Computed values

MACE-MPA-0+D3(BJ) (machine-learned potential) predicts that GaAl3As4 (Cc) has a cell volume per atom of 22.8 Å³ per atom.

PET-OMat-S (machine-learned potential) predicts that monoclinic ordered Sb<sub>2</sub>Se<sub>1.5</sub>Te<sub>1.5</sub> (C2/m, monoclinic) has a cell volume per atom of 32.8 Å³ per atom.